MgErRbBr6 in P312 (gap: HSE06, wavelength: 589, thickness: 500) was studied in r²SCAN+rVV10 with independent particles and HSE06's gap, where its polarization anisotropy of the absorption onset equals 0.09 eV, its absorption coefficient at 589 nm equals 0.00 per μm, its theoretical maximum solar cell efficiency for a film 500 nm thick equals 0.0 %, its electronic contribution to the relative permittivity at the independent-particle level equals 2.91 and its νd equals 31.6.